Formula; Space group; System; Functional; Remark; Highest zone-center phonon [cm-1]
B20 CoGe; P213; at 8 GPa; PET-MAD-S 1.6 (machine-learned potential); without LO-TO splitting; 319
Ru3CoNi4; P2/m; -; SevenNet-l3i5 (machine-learned potential); without LO-TO splitting; 297
Sb2Sc5N7; I-4m2; -; MACE-MPA-0 (machine-learned potential); "doubtful: it relaxed to a cell whose proportions differ from the given one's by over 8%; without LO-TO splitting"; 555
AlCu; R-3m; +2.4% uniaxial strain along [0001]; DFT-PBEsol; without LO-TO splitting; 286